DFT results

bare monoclinic ZrO2(-111), surface Zr atom (bonded to 7 O, and to O of the adsorbate; 1.5 Å below the adsorbate-free surface's top heavy atom) beside intact adsorbed O3, coverage 0.75 per nm² by r2SCAN+rVV10 → shortest bond length Zr-O 2.07 Å, longest bond length Zr-O 2.33 Å, bond length Zr-O (to the adsorbate) 2.46 Å